Computed values

O vacancy with added F near the amorphous Al2O3/amorphous SiO2 interface, 1.2 Å into the amorphous Al2O3 from interface 2
functional: HSE06
remark: one site in one model; a lower structure may be missing; not checked against measurements
energy released on binding a free F atom, with the Fermi level at the valence-band maximum of amorphous Al2O3: 2.44 eV
energy gain on capture of a free F atom (positive if bound), Fermi level at the centre of the a-Al2O3 gap: 5.16 eV

adlayer of atomic Cu on Al/Cu-terminated θ-CuAl2(101), 1.41 nm² cell
functional: RPBE//rev-vdW-DF2
remark: not checked against measurements; the surface itself rearranges; at best metastable in rev-vdW-DF2; lies above a mixture of thinner and denser layers in rev-vdW-DF2; may be far too high, as forms that rebuild the surface were set aside
E_form per adsorbate (mean, 14.9 nm⁻², μ_Cu = bulk Cu): 0.12 eV
E_form per adsorbate (mean, 21.3 nm⁻², μ_Cu = bulk Cu): 0.04 eV

MgZnO2 (Pmc21) with Ce replacing 12.5% of the Mg atoms, i.e. 2.6×10²¹ Ce atoms per cm³, ordered alloy, periodic array of neutral dopants, at the undoped r2SCAN lattice, no spin-orbit coupling
functional: LAK on r2SCAN geometries
remark: the same calculation in HSE06 missed its lab check; the Fermi level is uncertain
Fermi energy measured from the top of the valence band: 4.351 eV
blue shift of the absorption edge: 1.522 eV

(CH3)2NNH2 on Rh(111) at an initial Cp coverage of 1.9 nm⁻², 1.57 nm² cell
functional: rev-vdW-DF2
remark: this method missed its lab check on clean surfaces; the clean surface's cell may differ in width
adsorption energy penalty vs. the clean surface (positive = weaker binding): 0.45 eV

fluorinated monoclinic HfO2(-111) at a coverage of 18.3 F nm⁻², one impact of a neutral 25 eV Cl atom, incident along the normal, aimed at a point 0.1 Å from the highest Hf atom, on a line that passes 0.54 Å from F 1.8 Å above the top and 0.10 Å from Hf at the top, slab at 0 K
functional: r2SCAN molecular dynamics
remark: not checked against measurements; one trajectory, not a mean
kinetic energy of the F ejected from the front: 5.41 eV
exit angle of the F ejected from the front (from the normal): 34 degrees

non-crystalline In–Ga–Zn oxide with [In]:[Ga]:[Zn] = 1:2:1, O atom (bonded to 1 In and 2 Ga; 3.15 Å from the defect) at an O vacancy holding one H (charge +1; as H on metal; the missing O was bonded to 1 In, 1 Ga and 1 Zn; nearest metals Zn at 2.0 Å, Ga at 2.0 Å, In at 2.9 Å, Ga at 3.1 Å and Ga at 3.2 Å)
functional: LAK on r2SCAN geometries
remark: such values missed their lab check; a learned potential made the glass
¹⁷O quadrupole coupling constant (C_Q): 6.12 MHz

Se_Si + H near the SiO2/Si(001) interface, 3.7 Å into the Si from interface 1
functional: r2SCAN
remark: one site in one model; not checked against measurements
passivation reaction energy referenced to molecular H2 (E_F at Si mid-gap, negative = exothermic): -0.34 eV

hexagonal La2O3 (P-3m1, trigonal), Fe_La defect, charge +2, spin 7/2, about Cs symmetry
functional: DD-PBE0 on HSE06 geometries
total spin-up minus spin-down population of the Fe atoms: 4.17 electrons
total spin-up minus spin-down population of the La atoms: 0.02 electrons
total spin-up minus spin-down population of the O atoms: 2.81 electrons

NTa (P-62m, hexagonal), ε-phase structure, in shear on (11-20) along [0001], other stresses relaxed
functional: r2SCAN
energy increase ΔE relative to the unsheared crystal at 19.2% shear strain: 225.9 meV/atom
energy increase ΔE relative to the unsheared crystal at 21% shear strain: 256.6 meV/atom

a-SiO2 slab with a surface OH concentration of 4.1 per nm², reaction (O)2BCl* + H2O → (O)2B(OH)* + HCl (co-reactant's ligand exchange; following O-H* + BCl3 → O-BCl2* + HCl and then O-H* + O-BCl2* → (O)2BCl* + HCl; the grafted B is bonded to two O of the surface), 1.45 nm² cell
functional: transition-state theory on r2SCAN+rVV10
remark: this method missed its lab check on barriers; one patch of a glass that a learned potential made
log10 of the reaction rate per free site (s⁻¹) from the gas phase at 1 Torr and 100 °C: 2.6
log10 of the reaction rate per free site (s⁻¹) from the gas phase at 1 Torr and 200 °C: 2.1
log10 of the reaction rate per free site (s⁻¹) from the gas phase at 1 Torr and 300 °C: 1.8
log10 of the reaction rate per free site (s⁻¹) from the gas phase at 1 Torr and 400 °C: 1.6
decadic logarithm of the unimolecular rate constant (s⁻¹) for reaction of the adsorbed complex at 100 °C: 8.4
decadic logarithm of the unimolecular rate constant (s⁻¹) for reaction of the adsorbed complex at 200 °C: 9.2

non-crystalline In–Ga–Zn oxide with [In]:[Ga]:[Zn] = 1:4:1, O atom (bonded to 1 In, 1 Ga and 1 Zn; 2.99 Å from the defect) at interstitial H (charge +1; as a hydroxyl; nearest metals Ga at 2.4 Å, Zn at 2.5 Å, Ga at 3.1 Å, Ga at 3.2 Å and Ga at 3.3 Å)
functional: LAK on r2SCAN geometries
remark: such values missed their lab check; a learned potential made the glass; includes a lasting rearrangement of the glass
¹⁷O quadrupole coupling constant (C_Q): 3.91 MHz

GaP, Ti_Ga defect, charge 0, spin 1/2, about D2 symmetry
functional: r2SCAN on HSE06 geometries
total spin-up minus spin-down population of the Ga atoms: 0.09 electrons
total spin-up minus spin-down population of the P atoms: 0.03 electrons
total spin-up minus spin-down population of the Ti atoms: 0.89 electrons

a-SiO2/a-InGaZnO4 stack, In atom (bonded to 4 O at 1.99 to 2.42 Å and 1 N at 2.17 Å; bonded to the added N; 0.5 Å into the amorphous SiO2 from the interface) at an O vacancy with added N (charge -1; at the interface) in a stack
functional: HSE06 ΔSCF
remark: atoms' shifts narrowly missed their lab check; one small model of the interface; includes a wider rearrangement of the stack
In 3d core-level shift (CLS) referenced to the same atom in the defect-free cell: -0.03 eV

DB_Si (Si2O back-bond configuration) with added Br near the HfO2/Si(001) interface, 0.5 Å into the Si from interface 1, the upper (001) face of Si against HfO2
functional: r2SCAN
remark: one site in one model; shallow levels aren't counted; a lower structure may be missing; the passivant also bonds to other atoms
stable defect charge state q from VBM to CBM of Si: 0.00 e

V_S + H near the interface of amorphous SiO2 on single-layer MoS2, 1.5 Å into the monolayer MoS2 from interface 1
functional: r2SCAN+rVV10
remark: one site in one model; not checked against measurements
binding energy of H relative to a free H atom (positive if bound), charge state 0 before and after binding: 2.70 eV
binding energy of H relative to the free atom (positive = bound), Fermi energy at the valence band edge of monolayer MoS2: 3.18 eV
binding energy (positive if bound) relative to a free H atom, Fermi level at mid-gap of monolayer MoS2: 2.70 eV

O vacancy with added 2 H near the interface of Hf0.5Zr0.5O2/SiO2 on Si(001), 0.1 Å into the amorphous SiO2 from interface 2, the first interface of SiO2 with Hf0.5Zr0.5O2
functional: TASK
remark: one site in one model; shallow levels aren't counted
stable defect charge state q from VBM to CBM of Si: 0.00 e

a-In-Ga-O (cation ratio In:Ga = 1:2), O atom (bonded to 3 In; 3.39 Å from the defect) at interstitial H (charge +1; as a hydroxyl; nearest metals Ga at 2.3 Å, In at 2.7 Å, Ga at 3.1 Å, In at 3.3 Å and Ga at 3.3 Å)
functional: LAK on r2SCAN geometries
remark: such values missed their lab check; a learned potential made the glass
¹⁷O quadrupole coupling constant (C_Q): 4.11 MHz

H-terminated Ge(100)-(2×1) (one H per dimer atom), N atom (in C6H18N3Zr; bonded to 2 C and Zr; one of 3 alike) of the adsorbed product of the step Ge-H* + Zr(NMe2)4 → Ge-Zr(NMe2)3* + HNMe2, coverage 0.78 per nm²
functional: PBEsol ΔSCF on r2SCAN+rVV10 geometries
remark: not checked against measurements; the product may have lower forms
N 1s binding energy shift with respect to N bound to 2 C and one Zr in gas-phase TDMAZr: 0.04 eV

BP (F-43m, cubic), in shear on (111) along [-1-12], other stresses relaxed
functional: PBEsol
true shear stress at a shear strain of 1.4%: 2.10 GPa
true shear stress at a shear strain of 3.5%: 5.34 GPa
true shear stress at a shear strain of 7%: 11.0 GPa
true shear stress at a shear strain of 10.5%: 16.8 GPa
true shear stress at a shear strain of 14%: 22.7 GPa
true shear stress at a shear strain of 17.5%: 27.9 GPa

Ru(cod)(CO)3 adsorbed on Ru(0001) precovered with 1.3 cod per nm², 1.59 nm² cell, cod: 1,5-cyclooctadiene
functional: r2SCAN+rVV10//rev-vdW-DF2
remark: the same calculation in rev-vdW-DF2 missed its lab check on clean surfaces; an adsorbed state may be short-lived
adsorption energy E_ads (negative = bound): -4.76 eV

GaN, Mn_Ga-H_i complex, in its lowest form at each charge
functional: HSE06
remark: the pair may not be bound; not checked against measurements
charge-state transition level (+2/+1) referenced to the VBM: 0.27 eV
linear pressure coefficient of ε(+2/+1) − E_VBM: -1 meV/GPa
pressure coefficient of the (+2/+1) transition level relative to the conduction band, as depth below the CBM: 39 meV/GPa

β-Ga2O3 (C2/m, monoclinic), Li_Ga-Si_Ga complex, charge -1, on the Ga site with 4 O at 1.84 to 1.87 Å and the Ga site with 6 O at 1.94 to 2.07 Å, atom: Si with 4 O at 1.61 to 1.68 Å, part of the defect
functional: PBEsol ΔSCF on r2SCAN geometries
remark: such values missed their lab check; the frozen core may make Si's shifts 10 to 20% too large
Si 2p core-level binding energy shift relative to substitutional Si on the Ga site in charge state +1: -0.81 eV

GaP (space group F-43m) doped with 7.7×10²⁰ cm⁻³ Al occupying 3.12% of the Ga sublattice, periodic array of neutral dopants, at the undoped r2SCAN lattice, no spin-orbit coupling
functional: HSE06 on r2SCAN geometries
remark: this method missed its lab check
computed doping-induced change in the separation of the host-like conduction and valence band edges: 0.003 eV

atomic I adsorbed on Ru/Si-terminated CsCl-type RuSi(110) precovered with 12.3 O per nm², 0.97 nm² cell
functional: r2SCAN+rVV10//rev-vdW-DF2
remark: the same calculation in rev-vdW-DF2 missed its lab check on clean surfaces; the surface itself rearranges; the layer rearranges into a lower form than its reference; the layer has a lower arrangement that the search missed; the search may have missed a lower arrangement of the layer; may include a further rebuilding of the surface
adsorption energy E_ads (negative = bound): -2.39 eV
adsorption energy penalty vs. the clean surface (positive = weaker binding): 0.39 eV